Simulation summary

Calculations on Ni2Bi3 (R-3c) with the RPA on the rivals' mixture (on r2SCAN's orbitals) yield an energy above the mixture of competing phases (RPA) of -20 meV atom⁻¹.